Q: What does r²SCAN molecular dynamics give for one impact of a neutral 15 eV Ar atom on initially bare Si(100), with buckled dimers (p(2×2)), after adding 10.2 Cl per nm² (incident along the normal, aimed at a point 0.1 Å from the middle of the widest gap between the top atoms, on a line that passes 0.29 Å from Cl 1.1 Å below the top and 0.60 Å from Si 3.0 Å below the top, slab at 0 K, depths below the host's highest atom, negative above it) (remark: one trajectory, not a mean)?
A: The distance of the incident particle from the nearest target atom 1.3 fs into the simulation is 3.68 Å, the distance of the incident particle from the nearest target atom 8.9 fs into the simulation is 3.03 Å, the distance of the incident particle from the nearest target atom 16.7 fs into the simulation is 2.40 Å, the distance of the incident particle from the nearest target atom 25.2 fs into the simulation is 1.86 Å, the distance of the incident particle from the nearest target atom 29.7 fs into the simulation is 1.79 Å and the distance of the incident particle from the nearest target atom 53.5 fs into the simulation is 3.14 Å.

Q: What does DD-r²SCAN give for a nearest-neighbor Li_i–C_O pair in alpha-quartz SiO2 (P3221, #154) (most favourable atomic arrangement for each defect charge) (remark: the supercell may bias an open shell's anisotropy; not checked against measurements)?
A: The minimum principal component of the elastic dipole tensor for q = 0 (positive = expansive) is -2.1 eV, the P2 (q = 0), elastic dipole tensor eigenvalue with P1 ≤ P2 ≤ P3 (positive for expansion) is 4.4 eV and the largest principal value of the elastic dipole tensor in charge state 0 (positive for lattice expansion) is 5.6 eV.

Q: What does rev-vdW-DF2 give for cyclo[C(CH3)CH2CH2CHCH] adsorbed on Ir(100)?
A: The closest C(ads)–Ir(surf) contact is 2.12 Å, the closest H(ads)–Ir(surf) contact is 1.88 Å, the maximum C–C bond distance in the adsorbate is 1.54 Å and the r(C–H) within the adsorbate is 1.17 Å.

Q: What does a collision-limit estimate on ωB97M-V//PBE0-D3(BJ) give for the gas-phase reaction HfCl(OMe)3 → Hf(OMe)3 + Cl (remark: not checked against measurements)?
A: The log10 of an upper bound on the high-pressure rate constant in s⁻¹ at 200 °C is -39.9, the log10 of an upper bound on the high-pressure rate constant in s⁻¹ at 300 °C is -29.8 and the log10 of an upper bound on the high-pressure rate constant in s⁻¹ at 400 °C is -22.7.

Task: estimate the HSE06 result for Ni on Si's site in HfSiO4 (I41/amd) (remark: less sure for a partly filled d or f shell; a lower state may be missing; the host's gap may be too narrow; this method missed its lab check).
Answer: (3-/2-) triple acceptor level above the valence band 6.81 eV and (3-/2-) triple acceptor level below the conduction band 0.43 eV

Task: estimate the r²SCAN with semicore states result for an O atom (bonded to 2 In and 2 Zn at 1.98 to 2.13 Å) in amorphous In-Ga-Zn oxide (In:Ga:Zn = 2:1:3) (defect-free, quenched sample 6) (remark: such values missed their lab check; a learned potential made the glass).
Answer: electric quadrupole coupling constant C_Q of the O-17 nucleus -2.92 MHz

Task: estimate the LAK on r²SCAN geometries result for MgZnO2 in space group Pmc2₁ doped to 2.6×10²¹ cm⁻³ with Hf on the Mg sublattice (12.5% of sites) (ordered alloy, periodic neutral dopants, undoped r2SCAN lattice, site symmetry m, no SOC) (remark: not checked against measurements; the host is distorted throughout the cell; the conduction band edge is ill-defined).
Answer: doping-induced shift of the lowest level of the split conduction band edge -0.718 eV, unfolded spectral weight of the lowest component of the split conduction band minimum 75 %, shift of the second-lowest split CBM level upon doping 1.416 eV and unfolding weight of the second CBM sublevel in order of increasing energy 20 %

Task: estimate the r²SCAN+rVV10 result for a gain peak (mostly the symmetric C-H stretch of CH2 bonded to O and Ru) in the infrared difference spectrum (after less before, reacting groups only, field normal to the surface, 20 cm-1 line width) of the step OMe* → H2C=O* + H* (earlier: OMe is adsorbed alone) on Ru(0001) with no preadsorbed species (1.0 nm² surface cell) (remark: not checked against measurements; the product may have lower forms).
Answer: IR intensity increase ΔI per cell, as one line of the same peak height 8.0 km/mol